Task: estimate the PET-OMat-S (machine-learned potential) result for orthorhombic CuBiZrS₄ (No. 74).
Answer: cell volume per atom 23 A^3/atom

Task: estimate the MACE-MPA-0 (machine-learned potential) result for orthorhombic Fe₅Ga (No. 65).
Answer: cell volume per atom 12 A^3/atom